Crystal  Symmetry  System  Method  Remark  Result
2H-MoSe2  -  N substituting for Se (NSe)  r2SCAN+rVV10 with HSE06 band edges  this method missed its lab check  highest stable charge q 0.00 e; lowest stable defect charge state -1 e
surface reaction CH3CCHCCH_ads → CH3CCHC_ads + CH_ads at the Ni/Si-terminated (111) surface of NiSi  -  -  optB88-vdW//rev-vdW-DF2  not checked against measurements  reaction energy at infinite separation of the adsorbed species 0.30 eV
gas-phase dissociative ionization e⁻ + GaMe3(C2H4) → GaMe2(C2H4) + CH3⁺ + 2 e⁻  -  -  r2SCAN-D4//ωB97X-D3(BJ)  not checked against measurements  thermodynamic threshold (T = 0 K) 12.53 eV
amorphous Al2O3 with 7.2 OH per nm²  -  reaction [C6H6N]* + Mo(NtBu)2(NMe2)2 → NMe2* + [C6H6N]Mo(NtBu)2(NMe2) (Mo(NtBu)2(NMe2)2 = bis(tert-butylimido)bis(dimethylamido)molybdenum) at a full inhibitor layer of aniline (bound by aniline + OH* → C6H6N* + H2O; 4.5 per nm²), 1.11 nm² cell, gas at 10 Pa  transition-state theory on ωB97M-V//r2SCAN+rVV10  not checked against measurements; a higher saddle may lie on the way; a surface atom is drawn up, over an unknown barrier; an inhibitor lifts off the surface, over an unknown barrier; from a constrained structure, not a true saddle; includes a rearrangement of the surface; one patch of a glass that a learned potential made; the slab has a lower form; the top may be a constrained point on the way into the layer; with estimated vibrations  decadic logarithm of the reaction probability per incident molecule at 250 °C -37.3
non-crystalline In–Ga–Zn oxide with [In]:[Ga]:[Zn] = 3:1:1  -  O atom (bonded to 3 In and 1 Zn; 3.90 Å from the defect) at interstitial H (charge +1; as a hydroxyl; nearest metals In at 2.6 Å, In at 2.6 Å, In at 3.0 Å, Ga at 3.2 Å and In at 3.8 Å)  r2SCAN  not checked against measurements; a learned potential made the glass; without the cell's charged background, about 0.2 eV higher per unit of positive charge; with the core hole its sign may differ  ΔEB(O 1s, initial state) with respect to the pristine-film O average 0.38 eV; initial-state contribution to the O 1s binding energy shift, referenced to the same atom with no defect present 0.15 eV
fifth transition state in the aqueous cleavage of the Si-N bond of Si(NH2)2F-NHSiH3 (a cluster model of silicon nitride) by NH2OH (by its O)  -  3 further explicit waters, etchant at 1 mol/L, associative path; at this point: Si-O forms  B3LYP-D4/C-PCM  -  interatomic distance r(Si-N) for the bond to the departing group 1.726 Å; modulus of the imaginary frequency ωi 102 1/cm; incipient Si–O bond length 2.999 Å; bond angle between the attacking and departing groups 177 deg
aqueous [Zr(H3SiO4)2(OH)2(H2O)3] complex  -  pentagonal bipyramidal, singlet, ligand bound by 2 O, protonated at O ×6; ligand, in any protonation state: silicate  ωB97M-V/SMD//B3LYP-D4 with no outer waters  -  IAO partial charge of Zr 1.71 e; IAO fragment charge averaged over the H3SiO4 ligands -0.61 e; average OH ligand charge (IAO) -0.46 e; mean IAO fragment charge per aquo ligand 0.14 e; max q_IAO(H) 0.433 e
clean (110) facet of Mo  -  reaction NH3 → NH2* + H*, 1.12 nm² cell, gas at 10 Pa  transition-state theory on r2SCAN+rVV10  this method missed its lab check on sticking probabilities  activation energy for reaction out of the adsorbed state from the Arrhenius equation at 250 °C 0.60 eV; log10 of the forward prefactor in s⁻¹ at 250 °C, with the adsorbed state as the initial state 11.8; lg(k/s⁻¹) for the reaction starting from the adsorbed state, 250 °C 6.1; log10 of the rate constant of the reverse reaction in s⁻¹ at 250 °C -3.1; decadic logarithm of the reaction probability per incident molecule at 250 °C 0.0
atomic N on the mono-Cl Ge(100) 2×1 dimer surface  -  coverage 0.78 per nm²  r2SCAN+rVV10  distant slab atoms move, so it may depend on the cell's size; a bond of the surface opens  E_def,surf 2.18 eV; interaction energy of the strained adsorbate and surface in the distortion/interaction analysis -5.67 eV; non-local dispersion part of the adsorption energy -0.13 eV; ZPE change on adsorption 0.09 eV; maximum harmonic frequency of the adsorbate 655 1/cm
D022 Al3Ti  #139  D022 structure  r2SCAN  not checked against measurements  SF,open/SF,total 71 %; fraction of the total Fermi surface area in closed hole pockets 29 %
zinc-blende GeSi  -  O substituting for Ge (OGe), ordered model, neutral, O relaxed off the site, like an interstitial beside a vacancy, 1e20 defects/cm³, 300 K, relaxation-time approximation  r2SCAN + T-matrix and Boltzmann transport  this method missed its lab check; the real, disordered material conducts heat much less well  frequency below which phonons carry 50% of the heat 1.2 THz; phonon mean free path (MFP) at which cumulative κ reaches 50% of the total 640 nm
the aqueous cleavage of the Si-O bond of Si(CH3)3-OSi(OH)3 (a cluster model of a silylated oxide or low-k film) by H3PO4  -  3 further explicit waters, etchant at 1 mol/L, direct path with no adduct  ωB97M-V/SMD//B3LYP-D4  this method missed its lab check  Gibbs free energy barrier at 25 °C (largest rise from the reactants or any preceding minimum) 102.8 kJ/mol; base-10 logarithm of the per-bond Eyring rate in s⁻¹ at 25 °C and an etchant concentration of 1 mol L⁻¹ -5.2; log_10 of the per-bond second-order Eyring rate constant (M⁻¹ s⁻¹) at 25 °C in the dilute limit -5.2
bare RuAl(110) surface  -  surface Ru atom (bonded to 6 Al and 4 Ru, and to In of the adsorbate; level with the adsorbate-free surface's top heavy atom; one of 2 alike) beside reacted InMe3 (split into CH3In (on Al and Ru) and 2 × CH3 (on Al and Ru)), coverage 1.00 per nm²  r2SCAN ΔSCF on r2SCAN+rVV10 geometries  its lab check passed, but had no case like this; other products may be lower  Ru 3d5/2 binding energy shift relative to the substrate peak -0.02 eV; initial-state contribution to the Ru 3d5/2 core-level shift relative to the substrate peak 0.04 eV; final-state relaxation term in BE(Ru 3d5/2) − BE(substrate Ru 3d5/2) -0.06 eV
hcp Co  #194  Ga at a substitutional site (GaCo)  RPBE  -  local magnetic moment on the solute atom -0.1 μB; difference in total spin moment between the defective and perfect supercells, M(defect) − M(perfect) -2.9 μB
amorphous oxide of In and Ga in the atomic ratio 1:1  -  O atom (neighbours In at 2.08 Å (which has 5 O), In at 2.14 Å (6 O), In at 2.18 Å (6 O)), defect-free, quenched sample 1, 1 eV broadening, energy scale calibrated to ZnO's measured peak  r2SCAN with half a core hole  not checked against measurements; a learned potential made the glass  O K-edge absorption cross section at the 1st of 4 peaks 0.76 Mb; absolute height of the 2nd of 4 peaks in the oxygen K-edge absorption spectrum 0.80 Mb; maximum cross-section of the 3rd of 4 peaks in the O K-edge absorption spectrum 1.06 Mb; O K-edge NEXAFS peak height (absolute cross section, 4th of 4 peaks) 0.47 Mb
α-cristobalite SiO2(101) slab with single (Q3) silanols at a coverage of 4.9 nm⁻²  -  O atom (in C6H20HfN3O3Sn; bonded to Sn and Hf; accepting an H bond from O) of the adsorbed product of the step Hf-O-H* + Sn(NMe2)4 → Hf-O-Sn(NMe2)3* + HNMe2 (earlier: HfCl4 binds at O-H and loses Cl as HCl, then H2O replaces the grafted group's Cl with OH, releasing HCl (three times)), coverage 0.61 per nm²  PBEsol ΔSCF on r2SCAN+rVV10 geometries  its lab check passed, but had no case like this; the product may have lower forms  O 1s core ionization energy (relative to the vacuum level of the surface with no adsorbate, calibrated using one experimental peak) 535.92 eV; O 1s binding energy shift relative to the substrate peak -2.02 eV